Computed values

At the PBEsol level, CdAg (P-6m2) (on the lattice of CdZn) shows a mean nearest-neighbour distance of 2.858 Å and a mean distance between the silver site and the 12 closest atoms of 2.939 Å.
According to GFN1-xTB (tight binding), orthorhombic InGa₂P₃ (Imm2) (under biaxial strain of -1% in the (001) plane) has a volume per atom of 23.2 Å³/atom.
According to r²SCAN, a two-dimensional structure of SnSSe (remark: doubtful) has an electron affinity of 5.74 eV.
At the LDA level, orthorhombic In₃PAs₂ (Imm2) shows a bulk modulus of 63 GPa.